## GaGeSe (R-3m)
PBEsol+D3(BJ) results
remark: doubtful: it includes the strain energy of another functional's geometry
formation energy per atom: -0.32 eV per atom

## Pd3Au2AgSn6(100) surface (C2/m), 19.8 Å film
HISS results
work function φ: 4.51 eV

## Mg3Y3CuZn2(10-10) surface (P-62m), 6.4 Å film
AM05 results
remark: doubtful: it includes the strain energy of another functional's geometry
surface energy γ: 1.47 J/m^2

## NaFeAlH6 (P312), neutral O interstitial, 72-atom cell
DFT-PBEsol results
remark: doubtful: the cell's symmetry or starting geometry may have kept it from a lower structure
maximum site-projected spin moment: 0.263 μB

## La2ScGe2 (P4/mbm)
DFT (r2SCAN) results
density of states within about 0.4 eV of the Fermi energy: 0.749 states/eV per atom

## BaCu2Ga5(010) surface (Immm), 7.1 Å film
hybrid DFT (HSE06) results
remark: doubtful: it includes the strain energy of another functional's geometry
surface energy γ: 0.92 J/m^2

## Ba2Au(100) surface (I4/mcm), 11.8 Å film
DFT (r2SCAN) results
work function φ: 2.27 eV

## Zn3Ta2O8 (C2/c), In-on-Zn substitution (InZn) (site 1 of 2), 1 in 6
DFT (r2SCAN) results
lattice parameter a: 8.942 Å
unit-cell parameter b: 8.461 Å
c-axis length: 9.633 Å
average nearest-neighbor distance at the 4-coordinate dopant site: 2.134 Å
change in cell volume per atom: 4.135 %

## Ba2Zn7In (C222)
DFT (r2SCAN) results
density of states within about 0.4 eV of the Fermi energy: 0.573 states/eV per atom

## Fe5Al4Si (P4/mmm), (101) surface, 8.3 Å film
DFT-PBEsol results
remark: doubtful
net spin moment: 0.41 μB/atom

## Cd3HgS2Se2(11-20) surface (R3m), 4.2 Å film
HSE12 results
electron affinity (EA): 3.56 eV

## Zr2Ta2WC5(100) surface (C2/m), 9.2 Å film
DFT (r2SCAN) results
density of states within about 0.2 eV of the Fermi energy: 0.256 states/eV per atom